Computed values

| compound | space group | system | theory | net atomic charge of Ar from Bader analysis, defect charge state +2 [e] | net atomic charge of Ar from Bader analysis, defect charge state 0 [e] |
|---|---|---|---|---|---|
| ordered Mg0.5Zn0.5Se | P-4m2, #115 | Ar_i, ordered alloy | r2SCAN+rVV10 | -0.07 | -0.16 |